Simulation summary

* SrAuP (space group I-4m2): HISS C44 28.05 GPa, Hill-averaged Poisson ratio 0.290, speed of sound (longitudinal, polycrystalline) 3.990 km/s, transverse wave speed cT in a polycrystalline solid 2.171 km/s, θD from the mean sound velocity 252.8 K